Within DFT-r2SCAN, Bi substituting for Ga (Bi_Ga) in zinc-blende gallium arsenide [F-43m] is found to have a distance between Bi and its nearest neighbor As in the 0 charge state of 2.74 Å and a magnitude of the Bi displacement from its lattice site for defect charge 0 of 0.45 Å.